{"compound": "amorphous SiO2 with 4.1 OH per 100 Å² of surface", "system": "reaction [C6H4N3]* + Ru(tmm)(CO)3 → [C6H4N3]Ru(tmm)(CO)2* + CO (Ru(tmm)(CO)3 = tricarbonyl(trimethylenemethane)ruthenium) at a full inhibitor layer of benzotriazole (bound by benzotriazole + OH* → C6H4N3* + H2O; 2.1 per nm²), 1.45 nm² surface unit cell", "method": "r²SCAN+rVV10", "remark": "not checked against measurements; one patch of a glass that a learned potential made; the separated products may be too high; the slab has a lower form", "ΔE_rxn (separated reactants → separated products) [eV]": 0.41}
{"compound": "the reaction CH2CHCHCH2* + O* → CH2CHCHCH* + OH* on Rh(111)", "method": "rev-vdW-DF2", "remark": "not checked against measurements", "ΔE of reaction with adsorbates at infinite separation [eV]": 0.18}
{"compound": "CF2C(O)CC(CF)O* → CF2C(O)CCO* + CF* on Cu(111)", "method": "r²SCAN+rVV10//rev-vdW-DF2", "remark": "not checked against measurements", "ΔE of reaction with adsorbates at infinite separation [eV]": 0.10}
{"compound": "Langmuir–Hinshelwood step Zn(C2H5)2F* + RuOF3* → RuO(C2H5)F3* + Zn(C2H5)F* on Ru(0001)", "method": "optB88-vdW//rev-vdW-DF2", "remark": "this method puts whole depositions too far uphill", "ΔE of reaction with adsorbates at infinite separation [eV]": -0.40}